Calculated properties

When La2NbAsO8 [I-4m2] (+1% biaxial strain in the (100) plane) is calculated with MACE-MPA-0 (machine-learned potential), the strain energy E_s is 2.450 meV per atom and the average of the two in-plane principal stresses (tension taken as positive) is 2.362 GPa.

When Sr2AgAuO4 [C2/m] (+1% equibiaxial strain in (100), other strain components zero) is calculated with PBEsol, the strain energy E_s is 1.790 meV per atom and the average of the two in-plane principal stresses (tension taken as positive) is 1.831 GPa.

We ran PET-OMat-S (machine-learned potential) on Rb4Li2BiSb [Amm2] (-3% uniaxial strain along [001]) and found that its strain energy E_s is 1.568 meV per atom and its uniaxial stress (tension positive) is -0.513 GPa.

We ran PET-OMat-S (machine-learned potential) on Mg3ZnO4 [R-3m] (-0.5% [0001] uniaxial strain) and found that its strain energy E_s is 0.230 meV per atom and its uniaxial stress (tension positive) is -1.488 GPa.